1. amorphous In-Ga-Zn-O (In:Ga:Zn = 1:1:4), O atom (bonded to 1 Ga and 3 Zn; 3.03 Å from the defect) at an O vacancy (charge +2; the missing O was bonded to 2 In, 1 Ga and 1 Zn; nearest metals In at 1.9 Å, Zn at 2.0 Å, Ga at 2.4 Å, In at 2.6 Å and Zn at 3.2 Å): LAK on r2SCAN geometries (remark: such values missed their lab check; a learned potential made the glass; the sign means little, as η is near 1) ¹⁷O C_Q 2.55 MHz
2. amorphous InGaZnO4, O atom (bonded to 1 In, 2 Ga and 1 Zn; 3.20 Å from the defect) at an O vacancy holding one H (charge -1; as H on metal; the missing O was bonded to 1 In, 1 Ga and 2 Zn; nearest metals Zn at 1.9 Å, Zn at 2.1 Å, In at 2.7 Å, Ga at 2.7 Å and Zn at 3.1 Å): LAK on r2SCAN geometries (remark: such values missed their lab check; a learned potential made the glass; metals trap two of the electrons, and in HSE06 such forms are almost never as stable as charge +1) ¹⁷O C_Q -3.05 MHz
3. amorphous In-Ga-Zn oxide (In:Ga:Zn = 10:1:1), O atom (bonded to 2 In and 1 Ga; 2.69 Å from the defect) at an O vacancy holding two H (charge 0; as two H on metals; the missing O was bonded to 3 In; nearest metals In at 1.7 Å, In at 2.3 Å, In at 2.3 Å, In at 3.1 Å and In at 3.6 Å): r2SCAN (remark: such values missed their lab check; a learned potential made the glass) ¹⁷O C_Q 4.32 MHz, EFG asymmetry parameter η 0.76
4. a-InZnO (In:Zn = 5:1), O atom (bonded to 3 In; 3.51 Å from the defect) at an O vacancy (charge +2; the missing O was bonded to 4 In; nearest metals In at 2.3 Å, In at 2.5 Å, In at 2.6 Å, In at 2.7 Å and Zn at 3.2 Å): HSE06 on r2SCAN geometries (remark: such values missed their lab check; a learned potential made the glass) ¹⁷O C_Q 6.37 MHz
5. amorphous form of In$_{2}$O$_{3}$, O atom (bonded to 4 In; 3.57 Å from the defect) at an O vacancy (charge +2; the missing O was bonded to 3 In; nearest metals In at 2.1 Å, In at 2.5 Å, In at 3.3 Å, In at 3.4 Å and In at 3.5 Å): r2SCAN (remark: such values missed their lab check; a learned potential made the glass; includes a lasting rearrangement of the glass) ¹⁷O C_Q 1.56 MHz, EFG asymmetry parameter η 0.49
6. a-GaZnO (Ga:Zn = 5:1), O atom (bonded to 2 Ga and 1 Zn; 3.22 Å from the defect) at an O vacancy (charge 0; the missing O was bonded to 3 Ga; nearest metals Ga at 1.5 Å, Ga at 1.9 Å, Ga at 2.5 Å, Ga at 3.1 Å and Ga at 3.5 Å): LAK on r2SCAN geometries (remark: such values missed their lab check; a learned potential made the glass) ¹⁷O C_Q 4.37 MHz
7. amorphous In-Ga-Zn oxide (In:Ga:Zn = 3:1:1), O atom (bonded to 4 In; 3.23 Å from the defect) at an O vacancy holding one H (charge -1; as H on metal; the missing O was bonded to 3 In and 1 Ga; nearest metals Ga at 1.7 Å, In at 2.4 Å, In at 2.6 Å, In at 2.9 Å and In at 3.4 Å): LAK on r2SCAN geometries (remark: such values missed their lab check; a learned potential made the glass; it may ionize in a larger cell; metals trap two of the electrons, and in HSE06 such forms are almost never as stable as charge +1; includes a lasting rearrangement of the glass) ¹⁷O C_Q 2.05 MHz
8. amorphous form of Ga$_{2}$O$_{3}$, O atom (bonded to 3 Ga; 2.55 Å from the defect) at an O vacancy holding one H (charge -1; as H on metal; the missing O was bonded to 3 Ga; nearest metals Ga at 1.5 Å, Ga at 1.7 Å, Ga at 2.2 Å, Ga at 2.9 Å and Ga at 3.4 Å): LAK on r2SCAN geometries (remark: such values missed their lab check; a learned potential made the glass; metals trap two of the electrons, and in HSE06 such forms are almost never as stable as charge +1; includes a lasting rearrangement of the glass) ¹⁷O C_Q 5.84 MHz
9. amorphous In-Ga-Zn-O (In:Ga:Zn = 1:4:1), O atom (bonded to 2 Ga and 1 Zn at 1.82 to 2.01 Å), defect-free, quenched sample 2: HSE06 on r2SCAN geometries (remark: such values missed their lab check; a learned potential made the glass) ¹⁷O C_Q 5.05 MHz
10. amorphous In-Ga-Zn-O (In:Ga:Zn = 4:1:1), O atom (bonded to 3 In; 3.61 Å from the defect) at an O vacancy holding one H (charge +1; as H on metal; the missing O was bonded to 4 In; nearest metals In at 2.0 Å, In at 2.1 Å, In at 2.2 Å, In at 2.8 Å and In at 3.7 Å): LAK on r2SCAN geometries (remark: such values missed their lab check; a learned potential made the glass) ¹⁷O C_Q 4.47 MHz
11. amorphous In-Ga-Zn-O (In:Ga:Zn = 4:2:3), O atom (bonded to 2 In, 1 Ga and 1 Zn; 2.95 Å from the defect) at an O vacancy (charge 0; the missing O was bonded to 2 In and 2 Zn; nearest metals In at 2.1 Å, Zn at 2.1 Å, Zn at 2.6 Å, In at 3.2 Å and In at 3.5 Å): LAK on r2SCAN geometries (remark: such values missed their lab check; a learned potential made the glass; it may ionize in a larger cell; includes a lasting rearrangement of the glass) ¹⁷O C_Q -2.72 MHz
12. amorphous In-Ga-Zn-O (In:Ga:Zn = 1:3:6), O atom (bonded to 1 Ga and 3 Zn; 2.85 Å from the defect) at interstitial H (charge -1; as H on metal; nearest metals Zn at 1.6 Å, Ga at 2.4 Å, Zn at 2.8 Å, Zn at 2.9 Å and Zn at 3.0 Å): HSE06 on r2SCAN geometries (remark: such values missed their lab check; a learned potential made the glass; usually not the lowest form at this charge) ¹⁷O C_Q 2.17 MHz
13. amorphous In-Ga-Zn-O (In:Ga:Zn = 1:1:2), O atom (bonded to 1 In and 3 Zn; 3.41 Å from the defect) at an O vacancy holding two H (charge +2; as one H on metal and a hydroxyl; the missing O was bonded to 1 In, 1 Ga and 2 Zn; nearest metals In at 2.0 Å, Zn at 2.2 Å, Zn at 2.4 Å, Ga at 2.6 Å and Zn at 3.5 Å): LAK on r2SCAN geometries (remark: such values missed their lab check; a learned potential made the glass; includes a lasting rearrangement of the glass) ¹⁷O C_Q -2.94 MHz
14. a-GaZnO (Ga:Zn = 1:1), O atom (bonded to 2 Ga and 1 Zn at 1.87 to 1.89 Å), defect-free, quenched sample 2: HSE06 on r2SCAN geometries (remark: such values missed their lab check; a learned potential made the glass) ¹⁷O C_Q 5.09 MHz
15. amorphous In-Ga-Zn-O (In:Ga:Zn = 1:3:2), O atom (bonded to 1 In and 2 Ga; to 1 In, 2 Ga and 1 Zn without the defect; 2.74 Å from the defect) at interstitial H (charge -1; as H on metal; nearest metals Ga at 1.6 Å, Ga at 2.4 Å, Zn at 2.4 Å, Ga at 2.8 Å and Zn at 2.9 Å): r2SCAN (remark: such values missed their lab check; a learned potential made the glass; usually not the lowest form at this charge; includes a lasting rearrangement of the glass) ¹⁷O C_Q 4.38 MHz, EFG asymmetry parameter η 0.50
16. amorphous In-Ga-Zn-O (In:Ga:Zn = 1:2:1), O atom (bonded to 1 In, 2 Ga and 1 Zn; 2.88 Å from the defect) at an O vacancy holding one H (charge +1; as H on metal; the missing O was bonded to 1 In, 2 Ga and 1 Zn; nearest metals Ga at 1.8 Å, Ga at 2.1 Å, In at 2.2 Å, Zn at 2.4 Å and Zn at 3.6 Å): LAK on r2SCAN geometries (remark: such values missed their lab check; a learned potential made the glass) ¹⁷O C_Q 1.98 MHz
17. a-InGaO (In:Ga = 1:1), O atom (bonded to 2 In and 1 Ga at 1.89 to 2.19 Å), defect-free, quenched sample 1: HSE06 on r2SCAN geometries (remark: such values missed their lab check; a learned potential made the glass) ¹⁷O C_Q 5.34 MHz
18. amorphous In-Ga-Zn-O (In:Ga:Zn = 2:2:1), O atom (bonded to 2 In and 1 Ga; 3.88 Å from the defect) at interstitial H (charge -1; as H on metal; nearest metals Zn at 1.8 Å, In at 1.8 Å, Ga at 2.5 Å, Ga at 3.1 Å and In at 3.2 Å): r2SCAN (remark: such values missed their lab check; a learned potential made the glass; usually not the lowest form at this charge) ¹⁷O C_Q 4.90 MHz, EFG asymmetry parameter η 0.42
19. a-GaZnO (Ga:Zn = 1:2), O atom (bonded to 1 Ga and 3 Zn; 2.87 Å from the defect) at an O vacancy holding two H (charge +2; as one H on metal and a hydroxyl; the missing O was bonded to 1 Ga and 3 Zn; nearest metals Ga at 1.9 Å, Zn at 1.9 Å, Zn at 2.1 Å, Zn at 2.8 Å and Zn at 3.3 Å): LAK on r2SCAN geometries (remark: such values missed their lab check; a learned potential made the glass) ¹⁷O C_Q 3.35 MHz
20. amorphous Ga-Zn oxide (Ga:Zn = 2:1), O atom (bonded to 2 Ga and 1 Zn; 3.89 Å from the defect) at an O vacancy holding one H (charge -1; as H on metal; the missing O was bonded to 3 Ga; nearest metals Ga at 1.4 Å, Ga at 1.6 Å, Ga at 2.2 Å, Ga at 3.4 Å and Zn at 3.4 Å): HSE06 on r2SCAN geometries (remark: such values missed their lab check; a learned potential made the glass; metals trap two of the electrons, and in HSE06 such forms are almost never as stable as charge +1) ¹⁷O C_Q 6.22 MHz
21. amorphous In-Ga-Zn-O (In:Ga:Zn = 5:1:6), O atom (bonded to 1 In and 3 Zn; 3.63 Å from the defect) at an O vacancy (charge +2; the missing O was bonded to 2 In and 2 Zn; nearest metals In at 2.5 Å, Zn at 2.6 Å, Zn at 2.6 Å, Zn at 2.6 Å and In at 2.7 Å): r2SCAN (remark: such values missed their lab check; a learned potential made the glass) ¹⁷O C_Q -2.96 MHz, EFG asymmetry parameter η 0.87
22. amorphous In-Ga-Zn oxide (In:Ga:Zn = 5:1:3), O atom (bonded to 3 In and 1 Zn; 2.91 Å from the defect) at interstitial H (charge -1; as H on metal; nearest metals In at 1.8 Å, In at 2.1 Å, Zn at 2.3 Å, In at 3.2 Å and In at 3.3 Å): LAK on r2SCAN geometries (remark: such values missed their lab check; a learned potential made the glass; usually not the lowest form at this charge; includes a lasting rearrangement of the glass; the sign means little, as η is near 1) ¹⁷O C_Q -1.36 MHz
23. a-InGaO (In:Ga = 2:1), O atom (bonded to 4 In at 2.14 to 2.45 Å), defect-free, quenched sample 1: r2SCAN with semicore states (remark: such values missed their lab check; a learned potential made the glass) ¹⁷O C_Q -2.19 MHz
24. amorphous In-Ga-Zn-O (In:Ga:Zn = 3:1:2), O atom (bonded to 3 In and 1 Zn; 3.45 Å from the defect) at interstitial H (charge +1; as a hydroxyl; nearest metals In at 2.6 Å, In at 2.6 Å, In at 2.7 Å, In at 3.1 Å and In at 3.3 Å): HSE06 on r2SCAN geometries (remark: such values missed their lab check; a learned potential made the glass) ¹⁷O C_Q 0.65 MHz